CaPdGa₆ [P4/mmm, #123], keeping the CaPdAl₆ lattice by r²SCAN -> near-Fermi-level density of states (DOS, window half-width ≈ 0.2 eV) 0.279 states/eV per atom
Mo₆IrPt [P4/mmm, #123] by PBEsol (remark: without LO-TO splitting) -> highest phonon wavenumber at q = 0 (without LO–TO splitting) 244 1/cm
Ga₅PAsSb₃ [R3m, #160], keeping the Al₅PAsSb₃ lattice by r²SCAN -> computed E_gap 0.00 eV
Sr₆CuN [C2/m, #12], keeping the Sr₆AuN lattice by r²SCAN -> average nearest-neighbor distance 2.707 Å, average distance from the Cu site to its 6 nearest neighbors 3.102 Å
Rb₂SrCd₂S₄ [C2/m, #12] by PBEsol -> S-wave velocity of the polycrystalline material 1.890 km/s, ΘD (elastic) 206.5 K
ordered Ge₀.₆₂₅Si₀.₃₇₅ [R3m, #160], uniaxial [11-20] strain of +2.4% by HSE06 (remark: without LO-TO splitting) -> highest phonon wavenumber at q = 0 (without LO–TO splitting) 414 1/cm
LaYCu₂In₆ [Amm2, #38] by PET-MAD-S 1.6 (machine-learned potential) -> GH 31.94 GPa, Young's modulus (Voigt–Reuss–Hill average) 83.74 GPa, frequency of the highest optical mode at Γ in the computed cell 248.3 1/cm, LaCuIn₃–YCuIn₃ mixing energy (I4mm endmembers as reference) 2.553 meV atom⁻¹, Poisson's ratio (Hill) 0.311, longitudinal acoustic velocity (polycrystalline average) 3.933 km/s
Ti₄Ni₄In₂BiSb [I-4, #82] by PBEsol -> longitudinal acoustic velocity (polycrystalline average) 5.262 km/s, S-wave velocity of the polycrystalline material 2.895 km/s, ΘD (elastic) 372.6 K
ordered In₀.₂₅Al₀.₇₅P [Pmm2, #25] by HSE06 -> computed E_gap 2.18 eV
Sn₅HgSe₆ [C2/m, #12] by HSE06 -> near-Fermi-level density of states (DOS, window half-width ≈ 0.4 eV) 0.183 states/eV per atom
YNiCu [P-6m2] by r²SCAN -> bulk modulus K 98 GPa
Mo₂CoB₂ [Immm, #71], +1% equibiaxial strain in (001) by PET-OMAD-S (machine-learned potential) -> lowest optical phonon frequency at Γ (imaginary shown as negative) 201.6 1/cm
HgMn₄S₂Te₃ [R3m, #160], keeping the HgZn₄S₂Te₃ lattice by HSE06 -> net spin moment 2.00 μB/atom
YScCS [R3m, #160] by r²SCAN -> atomic volume 17.1 A^3/atom
Pb₃Zn₂Te₅ [I-4m2, #119] by PBE0 -> computed E_gap 1.31 eV
MnCoTe [F-43m, #216], uniaxial [111] strain of +3% by r²SCAN -> a 5.871 Å, ρ 7.932 g cm⁻³, average nearest-neighbor distance 2.528 Å, shortest Mn–neighbor distance in the first coordination shell 2.526 Å, longest center-to-vertex distance in the Mn coordination polyhedron 2.590 Å, mean lateral strain ε_lat -0.861 %
zinc oxide (ZnO) [P3m1, #156], +2.4% equibiaxial strain in (0001) by HSE06 -> computed E_gap 2.35 eV; vs measured: unstrained ZnO (phase not stated): band gap 3.35 eV (bulk literature value)
MgLa₂Y [P4mm, #99], +1.6% equibiaxial strain in (001) by SCAN -> atomic volume 32.7 A^3/atom
Rb₄AlGa₃Si₂Ge₂ [Imm2, #44] by PBEsol -> GH 22.51 GPa, Young's modulus (Voigt–Reuss–Hill average) 54.52 GPa, Rb₂Ga₂SiGe–Rb₂Al₂SiGe mixing energy (P-6m2 endmembers as reference) 2.727 meV atom⁻¹, Poisson's ratio (Hill) 0.211, longitudinal acoustic velocity (polycrystalline average) 4.082 km/s, S-wave velocity of the polycrystalline material 2.470 km/s
ordered PbSe₀.₂Te₀.₈ [R-3m, #166] by HSE06 -> computed minimum vertical band gap 1.101 eV
LaRhAl4Si2 [P4/mmm], on the lattice of SrRhAl4Si2 by PBEsol -> near-Fermi-level density of states (DOS, window half-width ≈ 0.2 eV) 0.316 states/eV per atom
In₃NAs₂ [P3m1, #156], uniaxial [0001] strain of +3% by r²SCAN -> computed E_gap 0.00 eV
GaAl₃PAs₃ [Amm2, #38] by M05-2X -> computed E_gap 3.91 eV
TaMoRu₃Pt₃ [P-6m2, #187] by r²SCAN -> near-Fermi-level density of states (DOS, window half-width ≈ 0.2 eV) 0.570 states/eV per atom